Simulation summary

A carbon–vacancy defect pair (C_O–V_O) in sapphire (aluminum(III) oxide) (charge +1, spin 1/2, about C1 symmetry, nucleus: Al with 5 O at 1.84 to 2.06 Å and 1 C at 2.08 Å, 2.08 Å from the atom with the most spin) was studied in r²SCAN on HSE06 geometries, where its quadrupole coupling eQVzz/h of ²⁷Al equals -6.04 MHz and its net spin on the atom (in its Voronoi cell) equals 0.041 electrons.

A vacancy of Al next to interstitial H in wurtzite AlN (P63mc) (charge +1, spin 3/2, about Cs symmetry, nucleus: Al with 4 N at 1.87 to 1.88 Å, 1.88 Å from the atom with the most spin, mean of 2 alike, the lower in isotropic coupling's size of 2 such) was studied in PBEsol on HSE06 geometries (remark: a state with opposed spins is lower; the ground state is unsure; the sign means little, as η is near 1), where its quadrupole coupling eQVzz/h of ²⁷Al equals -2.97 MHz.

An aluminum–vacancy defect pair (Al_Sn–V_O) in rutile tin(IV) oxide (charge +2, spin 1/2, about Cs symmetry, nucleus: Al with 5 O at 1.79 to 2.03 Å, part of the defect, 2.03 Å from the atom with the most spin) was studied in r²SCAN on HSE06 geometries, where its quadrupole coupling eQVzz/h of ²⁷Al equals 8.76 MHz and its net spin on the atom (in its Voronoi cell) equals -0.010 electrons.

Within DD-PBE0 on HSE06 geometries, an aluminum–nitrogen defect pair (Al_Ga–N_O) in monoclinic indium gallium zinc oxide (P2/m) (Ga and Zn ordered in rows, charge +2, spin 1/2, on the O site with 2 Ga and 2 Zn at a mean 1.99 Å, about Cs symmetry, nucleus: Al with 4 O at 1.76 to 2.04 Å and 1 N at 1.85 Å, part of the defect, 1.85 Å from the atom with the most spin) (remark: the sign means little, as η is near 1) is found to have a quadrupole coupling eQVzz/h of ²⁷Al of 6.81 MHz.

An aluminum–vacancy defect pair (Al_Hf–V_O) in monoclinic hafnium(IV) oxide (P2₁/c) (charge 0, spin 1/2, on the O site with 3 Hf at a mean 2.08 Å, about C1 symmetry, nucleus: Al with 5 O at 1.84 to 2.05 Å, part of the defect, 4.31 Å from the atom with the most spin) was studied in HSE06, where its quadrupole coupling eQVzz/h of ²⁷Al equals 8.86 MHz, its field-gradient asymmetry η equals 0.16, its net spin on the atom (in its Voronoi cell) equals 0.066 electrons, its net s spin on the atom (in its PAW sphere) equals 0.004 electrons, its net p spin on the atom (in its PAW sphere) equals 0.005 electrons and its net d spin on the atom (in its PAW sphere) equals 0.002 electrons.

Within r²SCAN on HSE06 geometries, an aluminum–iron defect pair (Al_Si–Feᵢ) in diamond cubic elemental silicon (Fd3̄m) (charge +1, spin 2, about Cs symmetry, nucleus: Al with 4 Si at 2.37 to 2.51 Å and 1 Fe at 2.45 Å, part of the defect, 2.45 Å from the atom with the most spin) is found to have a quadrupole coupling eQVzz/h of ²⁷Al of -14.2 MHz and a net spin on the atom (in its Voronoi cell) of 0.095 electrons.

Titanium-site aluminum (Al_Ti) in tetragonal strontium titanium trioxide (charge 0, spin 1/2, about C1 symmetry, nucleus: Al with 6 O at 1.88 to 1.95 Å, part of the defect, 1.92 Å from the atom with the most spin) was studied in DD-PBE0 on HSE06 geometries (remark: this charge is never the stable one; some of the distortion may be the host's own), where its quadrupole coupling eQVzz/h of ²⁷Al equals 2.57 MHz and its net spin on the atom (in its Voronoi cell) equals -0.008 electrons.